With RPBE//r2SCAN+rVV10, we obtain for the reaction Zr(CH3COO)3* + F* → ZrF(CH3COO)3(g) at the added Zr atom (originally bonded to 6 F) on β-ZrF4(100) decorated with a single ZrF4 unit (1.54 nm² surface cell) (remark: not checked against measurements; crowded by its periodic images) an E_des of the etch product of 0.14 eV.

Calculations on the reaction Ga(TMEDA)* + 3 F* → GaF3(TMEDA)(g) (TMEDA = tetramethylethylenediamine) at the added Ga atom (originally bonded to 6 F) on (01-12) GaF3 with one additional GaF3 unit (2.01 nm² surface cell) with rev-vdW-DF2//r2SCAN+rVV10 (remark: not checked against measurements) yield an E_des of the etch product of 3.20 eV.

Calculations on the reaction La(PEt3)2* + 3 Cl* → La vacancy + LaCl3(PEt3)2(g) at a top La atom (originally bonded to 8 Cl) on (10-10) LaCl3 surface (1.96 nm² surface cell) with ωB97M-V//r2SCAN+rVV10 (remark: not checked against measurements; a state may be metastable) yield an E_des of the etch product of 4.94 eV.

With r2SCAN+rVV10, we obtain for the reaction Al(NH2)2* + F* → Al vacancy + AlF(NH2)2(g) at a top Al atom (originally bonded to 3 F and 3 O) on fluorinated alpha-Al2O3(0001), 10.2 F/nm² (rebuilt surface, 1.37 nm² simulation cell) (remark: not checked against measurements; the surface has many rebuilt forms, and lower ones may exist) an E_des of the etch product of 6.44 eV.

With HSE06-D3(BJ)//r2SCAN+rVV10, we obtain for the reaction Sn(NH2)2* + 2 F* → Sn vacancy + SnF2(NH2)2(g) at a top Sn atom (originally bonded to 5 O and 1 F) on fluorine-terminated rutile SnO2(110) at 9.3 F nm⁻² (1.29 nm² surface cell) (remark: not checked against measurements; a state may be metastable; sensitive to the slab's thickness) an E_des of the etch product of 4.22 eV.

Calculations on the reaction Ni(en)* + 2 Cl* → NiCl2(en)(g) (en = ethylenediamine) at the added Ni atom (originally bonded to 4 Cl) on (10-14) NiCl2 with one additional NiCl2 unit (1.44 nm² surface cell) with HSE06-D3(BJ)//r2SCAN+rVV10 (remark: not checked against measurements) yield an E_des of the etch product of 1.97 eV.

With RPBE//r2SCAN+rVV10, we obtain for the reaction Al(tfac)3* → Al(tfac)3(g) (tfac = trifluoroacetylacetonate) at the added Al atom (originally bonded to 5 F) on α-AlF3(01-12) carrying one AlF3 adspecies (1.92 nm² surface cell) (remark: not checked against measurements; a state may be metastable) an E_des of the etch product of -0.25 eV.

Calculations on the reaction Hf(OH)* + 3 F* → Hf vacancy + HfF3(OH)(g) at a top Hf atom (originally bonded to 6 F) on (100) HfF4 surface (1.52 nm² surface cell) with r2SCAN+rVV10 (remark: not checked against measurements) yield an E_des of the etch product of 3.95 eV.

With ωB97M-V//r2SCAN+rVV10, we obtain for the reaction In(CH3CN)* + 3 F* → In vacancy + InF3(CH3CN)(g) at a top In atom (originally bonded to 6 F) on (01-12) InF3 surface (1.17 nm² surface cell) (remark: not checked against measurements) an E_des of the etch product of 4.55 eV.

With rev-vdW-DF2//r2SCAN+rVV10, we obtain for the reaction PdBr2* → Pd vacancy + PdBr2(g) at a top Pd atom (originally bonded to 4 Cl) on (110) surface of α-PdCl2 (1.55 nm² surface cell) (remark: not checked against measurements; another spin state is close in energy) an E_des of the etch product of 4.58 eV.

With r2SCAN+rVV10, we obtain for the reaction Zr(CH3CN)* + 4 F* → Zr vacancy + ZrF4(CH3CN)(g) at a top Zr atom (originally bonded to 6 F; already out on the surface, 6.4 Å from its lattice site) on fluorinated (-111) surface of monoclinic ZrO2 with 18.0 F atoms per nm² (rebuilt surface, 1.33 nm² simulation cell) (remark: not checked against measurements; includes a rearrangement of the surface; the surface has many rebuilt forms, and lower ones may exist; the surface is metastable, as it has a lower form) an E_des of the etch product of 3.23 eV.

With r2SCAN+rVV10, we obtain for the reaction ZrI2* + 2 F* → ZrF2I2(g) at the added Zr atom (originally bonded to 6 F) on β-ZrF4(100) with one added ZrF4 unit (1.54 nm² cell) (remark: not checked against measurements) an E_des of the etch product of 1.89 eV.

With RPBE//r2SCAN+rVV10, we obtain for the reaction Co(N2H4)2* + 2 Cl* → Co vacancy + CoCl2(N2H4)2(g) at a top Co atom (originally bonded to 5 Cl) on CoCl2(10-14) (1.49 nm² cell) (remark: not checked against measurements; another spin state is close in energy; its electronic state is in doubt) an E_des of the etch product of 0.42 eV.

With r2SCAN+rVV10, we obtain for the reaction W(CO)3* → W(CO)3(g) at the added W atom (originally bonded to 4 W) on adatom on W(110) (1.77 nm² surface cell) (remark: not checked against measurements; a state may be metastable) an E_des of the etch product of 7.69 eV.

Calculations on the reaction ScI3* → Sc vacancy + ScI3(g) at a top Sc atom (originally bonded to 6 F) on six-coordinated surface site of ScF3(100) (1.62 nm² surface cell) with ωB97M-V//r2SCAN+rVV10 (remark: not checked against measurements; a state may be metastable; includes a rearrangement of the surface; the vacancy's form may be peculiar to r2SCAN+rVV10) yield an E_des of the etch product of 4.37 eV.